beryllium [P6_3/mmc] (+0.8% equibiaxial strain in (0001)) was studied in PBEsol, where its strain perpendicular to the (0001) plane equals -0.020 %.
Within PBE+D3(BJ), β-indium(II) selenide [P6_3/mmc] (-0.8% equibiaxial strain in (0001)) is found to have a strain perpendicular to the (0001) plane of 0.503 %.
Within PBE+D3(BJ), Ti4HfSe10 [P-3m1] (+1.5% equibiaxial strain in (0001)) is found to have a strain perpendicular to the (0001) plane of -0.727 %.
Within PBE, hexagonal molybdenum monophosphide (-0.8% equibiaxial strain in (0001)) is found to have a strain perpendicular to the (0001) plane of 0.494 %.
BiTe [R-3m] (+2.25% biaxial strain in the (0001) plane) was studied in PBEsol, where its strain perpendicular to the (0001) plane equals -4.225 %.
Within rev-vdW-DF2, ReMo2NbS8 [P3m1] (+3% equibiaxial strain in (0001)) is found to have a strain perpendicular to the (0001) plane of -0.833 %.
Within rVV10, h-boron nitride (+1.2% equibiaxial strain in (0001)) is found to have a strain perpendicular to the (0001) plane of 0.176 %.
SnZrTe4 [P-3m1] (+0.5% equibiaxial strain in (0001)) was studied in r2SCAN+D3(BJ), where its strain perpendicular to the (0001) plane equals -0.538 %.
Within PBEsol, Hf3Al4C6 [R-3m] (-0.75% equibiaxial strain in (0001)) is found to have a strain perpendicular to the (0001) plane of 0.328 %.
Zn2HgMgS4 [P3m1] (+2.4% equibiaxial strain in (0001)) was studied in PBE, where its strain perpendicular to the (0001) plane equals -1.671 %.
Within LDA, AlHf2Be2Sb [P-6m2] (-1.6% equibiaxial strain in (0001)) is found to have a strain perpendicular to the (0001) plane of 1.384 %.
Within rev-vdW-DF2, chromium disulfide [P-3m1] (+0.8% equibiaxial strain in (0001)) is found to have a strain perpendicular to the (0001) plane of -0.694 %.
AlGaO3 [R3c] (+0.8% equibiaxial strain in (0001)) was studied in PBE, where its strain perpendicular to the (0001) plane equals -0.458 %.
Within PBEsol, lead zirconate titanate 50/50 [R3m] (-0.8% equibiaxial strain in (0001)) is found to have a strain perpendicular to the (0001) plane of 0.656 %.
Within PBE, CdMg [P3m1] (+3% equibiaxial strain in (0001)) is found to have a strain perpendicular to the (0001) plane of -2.628 %.
Within PBEsol, TaWTiC3 [P3m1] (-1.5% equibiaxial strain in (0001)) is found to have a strain perpendicular to the (0001) plane of 1.262 %.
AlGa5N6 [P3m1] (-1% equibiaxial strain in (0001)) was studied in PBEsol, where its strain perpendicular to the (0001) plane equals 0.497 %.
Within PBE+D3(BJ), SnHfS4 [P3m1] (+1% equibiaxial strain in (0001)) is found to have a strain perpendicular to the (0001) plane of -0.621 %.
Within PBE+D3(BJ), MoTaSe4 [P-6m2] (-1.5% equibiaxial strain in (0001)) is found to have a strain perpendicular to the (0001) plane of 0.510 %.
Within PBE, CuPt-ordered GaInAs2 (+1.6% equibiaxial strain in (0001)) is found to have a strain perpendicular to the (0001) plane of -0.795 %.
Within PBE, Al2Hf4CN [P-3m1] (-1.6% equibiaxial strain in (0001)) is found to have a strain perpendicular to the (0001) plane of 1.264 %.
Nb2O3Se [P3m1] (+3% biaxial strain in the (0001) plane) was studied in PBE+D3(BJ), where its strain perpendicular to the (0001) plane equals -1.515 %.
Co8Nb3Ta [R3m] (-1.5% equibiaxial strain in (0001)) was studied in PBEsol, where its strain perpendicular to the (0001) plane equals 1.099 %.
SnPbS3 [R3m] (+2.4% equibiaxial strain in (0001)) was studied in rev-vdW-DF2, where its strain perpendicular to the (0001) plane equals -4.351 %.